Computed values

| Formula | System | Method | Remark | Result |
|---|---|---|---|---|
| reconstructed amorphous SiO2 with F | one impact of a neutral 25 eV Ar atom, perpendicular incidence, target point 0.1 Å from the highest Si, line 0.89 Å from F lying 0.8 Å above the top and 0.10 Å from Si lying 0.4 Å below the top, substrate at 0 K | r2SCAN molecular dynamics | not checked against measurements; one trajectory, not a mean; a learned potential made the glass | number of the slab's bonds left broken (between the atoms that remain, after relaxing) 1; number of new bonds in the slab (between the atoms that remain, after relaxing) 2 |
| bare (100)-oriented TiN surface | one impact of a neutral 50 eV Ar atom, incident normally, aim point 0.1 Å from the uppermost atom, N, path passing top-level N at 0.10 Å and Ti 2.2 Å below the top at 0.10 Å, slab at 0 K | r2SCAN molecular dynamics | not checked against measurements; one trajectory, not a mean | number of the slab's bonds left broken 0.00 |
| single layer of WSe2 | one impact of a neutral 25 eV Ar atom, normal incidence, aimed at a point 0.1 Å from the middle of the widest gap between the top atoms, trajectory passing 1.81 Å and 1.94 Å from two topmost Se atoms, slab at 0 K | r2SCAN molecular dynamics | not checked against measurements; one trajectory, not a mean | number of the slab's bonds left broken 0.00 |
| freestanding graphene | one impact of a neutral 25 eV F atom, incident along the normal, aimed at a point 0.1 Å from the highest C atom, on a line that passes 0.10 Å from C at the top and 1.36 Å from C at the top, slab at 0 K | r2SCAN molecular dynamics | not checked against measurements; an atom too slow to escape was removed all the same; one trajectory, not a mean | number of the slab's bonds left broken 0.00 |
| self-supported h-BN sheet one atomic layer thick | one impact of a neutral 25 eV Xe atom, incident along the normal, aimed at a point 0.1 Å from the highest B atom, on a line that passes 0.10 Å from B at the top and 1.38 Å from N at the top, slab at 0 K | r2SCAN molecular dynamics | not checked against measurements; one trajectory, not a mean | number of the slab's bonds left broken 0.00 |
| Cl/Cu(111) with 9.1 Cl per nm² added to the bare surface | one impact of a neutral 50 eV Ar atom, normal incidence, aimed 0.1 Å from the highest Cu atom, on a line passing 1.83 Å from an Cl 1.6 Å above the top and 1.97 Å from an Cl 1.6 Å above the top, slab at 0 K | PBEsol molecular dynamics | not checked against measurements; one trajectory, not a mean | number of the slab's bonds left broken (between the atoms that remain, after relaxing) 38; number of new bonds in the slab (between the atoms that remain, after relaxing) 32 |
| GaN(0001) with an Cl to top-Ga ratio of 3:4 | one impact of a neutral 25 eV Ar atom, normal incidence, aimed 0.1 Å from the highest Ga atom, on a line passing 1.78 Å from an Cl 1.8 Å above the top and 1.85 Å from an Cl 1.8 Å above the top, slab at 0 K | r2SCAN molecular dynamics | not checked against measurements; one trajectory, not a mean | number of the slab's bonds left broken (between the atoms that remain, after relaxing) 8; number of new bonds in the slab (between the atoms that remain, after relaxing) 6 |
| (2×1)-O phase on Mo(110), with half a monolayer of O in threefold hollow sites | one impact of a neutral 50 eV Ar atom, incident along the normal, on a line that passes 0.97 Å from Mo 0.1 Å below the top and 1.70 Å from Mo at the top, slab at 0 K | RPBE molecular dynamics | not checked against measurements; one trajectory, not a mean | number of the slab's bonds left broken (between the atoms that remain, after relaxing) 3; number of new bonds in the slab (between the atoms that remain, after relaxing) 3 |